Calculated properties

Diffusion of interstitial Co in magnesium oxide (path: the lowest for long-range travel, charge +1) was studied in HSE (remark: a rival form or path lies close; the supercell may bias an open shell's anisotropy; not checked against measurements), where its minimum ∂E_m/∂ε_biax over orientations, (001) plane, tensile strain positive equals -227 meV/%, its biaxial strain sensitivity of the activation energy for migration, (001) plane, tension positive, signed maximum over orientations equals 101 meV/%, its lower limit over orientations of the slope of hopping barrier versus tensile strain, uniaxial loading along [110] equals -147 meV/% and its upper limit over orientations of the slope of hopping barrier versus tensile strain, uniaxial loading along [110] equals 72 meV/%.